Mg4 S10 Se1 Te1 [P1̄]
functional: rMGGAC
theoretical band gap: 0.00 eV

In2 Zr1, (001)-oriented film, thickness ≈ 14 Å, Zn substituted for the outermost In
functional: HSE06
theoretical band gap: 0.00 eV

(1 1 0) Nb1 Ta4 W1 surface [P4/mmm], 4.6 Å thick
functional: HISS+SOC
theoretical band gap: 0.00 eV

Sc3CoIn2 [P4/mmm], (110) surface, 6.7 Å film
functional: PBEsol
theoretical band gap: 0.00 eV